Computed values

[HSE06 hybrid DFT] (110)-oriented Co2PtPd surface in #123, 9.3 Å thick film (remark: doubtful: the cells may be in different spin or electronic states, so their differences needn't come from the stated change): density of states within about 0.2 eV of the Fermi level = 0.313 states/eV per atom, spin polarisation near the Fermi level = -15.64 %, largest spin moment on one atom = 2.614 μB
[r2SCAN meta-GGA] TiMo2Al2, (100)-oriented film, film thickness ~10 Å, plane indexed on the ordered lattice, Ge replacing the outermost Al atoms: density of states within about 0.2 eV of the Fermi level = 0.671 states/eV per atom
[DFT (PBEsol)] (101)-oriented YGeS surface in #129, 17.2 Å thick film (remark: doubtful): density of states within about 0.2 eV of the Fermi level = 0.256 states/eV per atom
[r2SCAN meta-GGA] (010)-oriented Fe4Pd3Ni surface in #12, 6.8 Å thick film: density of states within about 0.2 eV of the Fermi level = 0.790 states/eV per atom, largest spin moment on one atom = 3.351 μB